First-principles data

* Nb6CoPt intermetallic (Pm-3, No. 200): DFT-PBEsol magnetic moment 0.06 μB per atom
* Pt2AuCu2Pd3 intermetallic (C2/m, No. 12), +3.6% uniaxial strain along [010]: EAM (force field) energy relative to the unstrained cell 5.301 meV/atom, uniaxial stress, positive in tension 3.426 GPa
* CoPt2Pd (P4/mmm): DFT-PBEsol lattice constant a 2.700 Å, lattice constant c 7.599 Å, density 16.65 g/cm³, mean distance to the nearest neighbour 2.622 Å
* Zn2PbSe4 (zinc lead selenide) (I-42m, No. 121): SevenNet-0 (machine-learned potential) formation energy -0.42 eV per atom